wurtzite ZnO with 16.7% Li and 16.7% Y on the cation sublattice (stress-free, Zn32Li8Y8O48 SQS supercell, one configuration) was studied in r2SCAN+rVV10, where its effective coordination number of Zn equals 3.9, its mean bond length of zinc atoms equals 1.973 Å, its effective coordination number of Li equals 3.8, its mean bond length of lithium atoms equals 1.979 Å, its effective coordination number of Y equals 4.4 and its mean bond length of yttrium atoms equals 2.176 Å.

Within transition-state theory on HSE06-D3(BJ)//r2SCAN+rVV10, the reaction O-SiHCl2* + H2O + H2O → O-SiHCl(OH)* + HCl + H2O (co-reactant's ligand exchange; following O-H* + SiHCl3 → O-SiHCl2* + HCl; the grafted Si is bonded to one O of the surface) on hydroxylated α-cristobalite SiO2(101) with 4.9 single silanols per nm² (periodic surface cell, 1.63 nm²) (remark: r2SCAN+rVV10 missed its lab check on barriers; a higher saddle may lie on the way; the products lie above the transition state) is found to have a log10 of the surface reaction rate constant in s⁻¹, starting from the adsorbed state, at 100 °C of 4.2, a log10 of the surface reaction rate constant in s⁻¹, starting from the adsorbed state, at 200 °C of 5.8, a log10 of the surface reaction rate constant in s⁻¹, starting from the adsorbed state, at 300 °C of 6.8 and a log10 of the surface reaction rate constant in s⁻¹, starting from the adsorbed state, at 400 °C of 7.6.